Simulation summary

elementary step CCHCHCO* + * → CCCHCO* + H* on W(110) by rev-vdW-DF2 (remark: this method missed its lab check) => reaction barrier measured from the adsorbed reactant 1.19 eV
first transition state in the aqueous cleavage of the Si-As bond of Si(OH)3-AsH2 (a cluster model of arsenic-doped silicon) by HF2⁻, 3 further explicit waters, etchant at 1 mol/L, associative path; at this point: Si-F forms by B3LYP-D4/C-PCM => distance between the central Si and the leaving As 2.364 angstrom, imaginary frequency magnitude 134 cm^-1, r(Si–F, forming) 2.418 angstrom, entering group–reaction centre–leaving group angle 82 °
the aqueous reaction CH3COOH + Si(OH)(OSiH3)3 → Si(OSiH3)3(OC(O)(CH3)) + H2O, undissociated molecules at 1 mol/L in pure water, no explicit solvent by ωB97M-V/C-PCM//B3LYP-D4 (remark: checked against only a few measurements) => ΔG of reaction (25 °C) 21.8 kJ/mol
SiI3OC(CH3)(CHC(CH3)(O)) adsorbed on Ru/Si-terminated CsCl-type RuSi(110) by detailed balance with unit sticking on rev-vdW-DF2 (remark: this method missed its lab check on binding energies; a lower, chelated state may have been missed) => base-10 logarithm of the desorption rate constant in s⁻¹ at 200 °C 2.4, base-10 logarithm of the desorption rate constant in s⁻¹ at 300 °C 5.5, base-10 logarithm of the desorption rate constant in s⁻¹ at 400 °C 7.6
single Co adatom on Mo(1 ML, pseudomorphic)/Ta(110) by transition-state theory on RPBE with r2SCAN+rVV10's prefactor (remark: not checked against measurements; the added element's arrangement is assumed) => k_hop per path along the easiest direction (T = 25 °C) 65000 s⁻¹, k_hop per path along the easiest direction (T = 100 °C) 2e+06 s⁻¹, k_hop per path along the easiest direction (T = 250 °C) 9.8e+07 s⁻¹, k_hop per path along the easiest direction (T = 400 °C) 8.5e+08 s⁻¹
Si(100) (bare, buckled dimers, p(2×2)) vs. Al2O3 (amorphous, 7.2 OH nm⁻²), initial uptake of SiHCl3 with no inhibitor, precursor partial pressure 10 Pa by transition-state theory on HSE06-D3(BJ)//r2SCAN+rVV10 (no better than guessing on published processes) (remark: r2SCAN+rVV10 missed its lab check on sticking probabilities; first steps on ideal surfaces, not a film's selectivity; one patch of a glass that a learned potential made; the slab has a lower form; this approach missed its lab check on selectivity) => rate of uptake on bare silicon normalised to that on Al2O3 (log10 of the ratio, 400 °C) -1.5, rate of uptake on bare silicon normalised to that on Al2O3 (log10 of the ratio, 500 °C) -1.7, rate of uptake on bare silicon normalised to that on Al2O3 (log10 of the ratio, 600 °C) -2.0
gas-phase dissociation InMe(SiMe3) → InMe + SiMe3 by PBE0-D3(BJ)//ωB97X-D3(BJ) (remark: not checked against measurements) => BDE(0 K) 1.11 eV
an adlayer of atomic O on Co/Si-terminated CoSi2(110), 1.21 nm² cell by r2SCAN+rVV10//rev-vdW-DF2 (remark: not checked against measurements; the surface itself rearranges; at best metastable in rev-vdW-DF2; lies above a mixture of thinner and denser layers in rev-vdW-DF2; the program warned about an electronic state; may be far too high, as forms that rebuild the surface were set aside) => integral formation energy per adsorbate at 18.1 nm⁻², referred to gaseous O2 -3.48 eV
wurtzite GaN (P6_3mc), Hg on the Ga site (Hg_{Ga}) by HSE (remark: a charge may not be stable; not checked against measurements) => emission bandwidth at 300 K for electron capture by a center of charge 0 0.39 eV
gas-phase reaction e + IrCl(CO)3 → Ir(CO)3 + Cl⁺ + 2e by PBE0-D3(BJ)//ωB97X-D3(BJ) (remark: not checked against measurements) => thermochemical onset at 0 K 16.90 eV
amorphous Si4O5N2 with one added Ga atom, cell average, taking the minimum-energy configuration from each cell by r²SCAN (remark: not checked against measurements; a learned potential made the glass; charge or spin leaves the guest in some cells; inside a band) => transition level ε(3+/2+) measured from the VBM -0.19 eV
otherwise H-covered Si(110), band of the Ge-H stretch of GeH bonded to Ge and two Si (one mode per cell) at the reacting site before the step Cl* + H* → HCl(g) (at two bonded surface atoms (Ge-Cl and Ge-H)), 1.3 nm² cell by GGA-PBEsol (remark: not checked against measurements; rough, from few k-points) => in-plane IR intensity per cell (x + y) 130 km/mol
Pt_5 cluster on the clean TaC(100) surface, no reaction with the surface by r2SCAN+rVV10 (remark: this method missed its lab check; a larger cell may hold a lower, longer shape) => energy of the heaped or upright form less the flat-lying form -0.28 eV
isolated Ta atom adsorbed at the B-type ledge of Cu(111) (triangular microfacet geometry) by r2SCAN+rVV10 (remark: the adatom is metastable, as it's lower once it enters or rearranges the surface; functionals disagree on its spin) => E_step − E_terrace (adatom at the lower step edge) -1.264 eV
alpha-Al2O3 (R-3c), Pd on Al's site, in its lowest form at each charge by DD-r2SCAN (remark: not checked against measurements) => relaxation volume in charge state +1 with the Fermi level at the valence band maximum 5.0 Å^3, V_rel (q = +1, EF = CBM) 13.0 Å^3, change in formation energy per unit tensile biaxial strain in the (001) plane for charge state +1 with the Fermi level at the valence band maximum -54 meV/%, linear coefficient of E_f(ε) for uniaxial stress in the [100] direction, ε > 0 in tension, charge state +1, εF at the VBM -19 meV/%
gas-phase ion-pair formation e⁻ + GeMe3(NCO) → GeMe3⁺ + NCO⁻ + e⁻ by r2SCAN-D4//ωB97X-D3(BJ) (remark: not checked against measurements) => thermochemical onset at 0 K 7.38 eV
As dangling bond (backed by two Ga and one As) near the interface of Al2O3 on As-terminated GaAs(001), 1.6 Å into the GaAs from interface 2, the lower As-terminated (001) face of GaAs against Al2O3, total charge 0, reaction: As-H → bare As + H in a nearby bond by r2SCAN + transition-state theory with a kT/h prefactor (remark: one path at one site in one model; a route with other bond changes is lower; the bonds that change differ from those named; not checked against measurements) => log10 of the forward rate constant (s⁻¹) from the ZPE-corrected barrier at 125 °C -1.0, log10 of the forward rate constant (s⁻¹) from the ZPE-corrected barrier at 400 °C 4.9, log10(k_rev/s⁻¹) with zero-point energy correction at 125 °C -6.2, log10(k_rev/s⁻¹) with zero-point energy correction at 400 °C 1.8
unsupported 8-cation-layer (101) slab cleaved from ferroelectric o-ZrO2 (Pca21), bulk polarization along c, 1×2 supercell, OH⁻ on the positive termination and H⁺ on the negative one, each at a coverage of 3 per 74 Å² cell by r2SCAN+rVV10 (remark: not checked against measurements) => mean cation–anion bond length in cation layer 1 (numbered from the positively polarized face) 2.109 angstrom, mean cation–anion bond length in cation layer 2 (numbered from the positively polarized face) 2.167 angstrom, mean cation–anion bond length in cation layer 3 (numbered from the positively polarized face) 2.178 angstrom, mean cation–anion bond length in cation layer 4 (numbered from the positively polarized face) 2.154 angstrom, mean cation–anion bond length in cation layer 5 (numbered from the positively polarized face) 2.149 angstrom, mean cation–anion bond length in cation layer 6 (numbered from the positively polarized face) 2.145 angstrom
a-InGaZnO4 model prepared by cooling at 270 K/ps, O atom (of a hydroxyl; neighbours Ga at 1.97 Å (which has 5 O), In at 2.22 Å (6 O), In at 2.48 Å (6 O); H at 0.978 Å; 0.98 Å from the defect) at an O vacancy holding two H (charge +2; as one H on metal and a hydroxyl; the missing O was bonded to 2 In and 2 Zn; nearest metals Zn at 1.7 Å, Zn at 1.9 Å, In at 2.9 Å, In at 3.4 Å and Ga at 3.5 Å) by LAK ΔSCF on r2SCAN geometries (remark: a learned potential made the glass; includes a lasting rearrangement of the glass; without the cell's charged background, about 0.2 eV higher per unit of positive charge) => oxygen 1s core-level binding energy minus its mean value in the film without defects 1.62 eV
clean (100) surface of TiN, reaction [CH3O]* + Hf(NMe2)4 → NMe2* + [CH3O]Hf(NMe2)3 (Hf(NMe2)4 = tetrakis(dimethylamido)hafnium) at a full inhibitor layer of trimethoxy(propyl)silane (bound by Si(nPr)(OMe)3 → SiC5H13O2* + CH3O*; 1.7 per nm²), less one molecule per cell,, 1.78 nm² supercell, gas pressure 10 Pa by transition-state theory on optB88-vdW//r2SCAN+rVV10 (remark: not checked against measurements; from a constrained structure, not a true saddle; its electronic state is in doubt; the constraint may raise the top; the products lie above the transition state; with estimated vibrations) => Arrhenius activation energy at 250 °C, relative to the adsorbed state 0.44 eV, log10 of the first-order rate constant for reaction of the adsorbed species, in s⁻¹, at 250 °C 3.5, log10 of the fraction of impinging molecules that react at 250 °C -4.3
planar-constrained hexagonal h-GaN with 25% of the cations replaced by Sc, epitaxially strained to the (0001) plane of the wurtzite phase at -1% biaxial strain, single Ga36Sc12N48 SQS by r2SCAN+rVV10 => average Bader charge of Ga 1.68 e, average Bader charge of Sc 1.88 e, average Bader charge of N -1.73 e
amorphous InGaZnO_x (In/Ga/Zn molar ratio 5/1/6), O atom (neighbours Zn at 1.93 Å (which has 4 O), Zn at 1.94 Å (4 O), In at 2.17 Å (5 O), In at 2.44 Å (6 O); 2.37 Å from the defect) at interstitial H (charge 0; as H on metal; nearest metals Zn at 1.8 Å, Zn at 1.8 Å, In at 2.1 Å, Zn at 2.9 Å and In at 3.5 Å) by HSE06 on r2SCAN geometries (remark: a learned potential made the glass; the structure isn't a minimum in HSE06; this form is never the stable one in HSE06) => ¹⁷O isotropic hyperfine coupling constant -23.6 MHz, smallest-magnitude principal value of the ¹⁷O hyperfine tensor 0.5 MHz, principal ¹⁷O hyperfine coupling constant of intermediate magnitude 0.7 MHz, ¹⁷O hyperfine tensor eigenvalue of greatest magnitude -72.0 MHz
reaction Cu(dmap)2* → Cu(dmap)* + dmap* on Al-terminated θ-CuAl2(001) precovered with 15.9 Al per nm², 1.83 nm² cell, dmap: 1-dimethylamino-2-propoxide by harmonic transition-state theory on rev-vdW-DF2 (remark: this method missed its lab check on clean surfaces' barriers; an adsorbed state may be short-lived; the surface itself rearranges; may be too fast, as any rise to the separated fragments isn't counted) => lg(k_fwd/s⁻¹) at 200 °C 10.7, lg(k_fwd/s⁻¹) at 300 °C 10.8, lg(k_fwd/s⁻¹) at 400 °C 10.9
amorphous gallium zinc oxide with an atomic Ga:Zn ratio of 1:1, O atom (neighbours Ga at 1.89 Å (which has 3 O), Zn at 1.99 Å (4 O), Zn at 1.99 Å (4 O), Zn at 2.11 Å (4 O); 3.16 Å from the defect) at an O vacancy holding one H (charge 0; as H on metal; the missing O was bonded to 2 Ga and 1 Zn; nearest metals Ga at 1.9 Å, Ga at 1.9 Å, Zn at 2.0 Å, Ga at 3.6 Å and Ga at 3.6 Å) by HSE06 on r2SCAN geometries (remark: a learned potential made the glass; it may ionize in a larger cell; this form is never the stable one in HSE06) => integrated s spin density within the atom's PAW sphere 0.009 electrons, p component of the local spin magnetization in the PAW sphere 0.040 electrons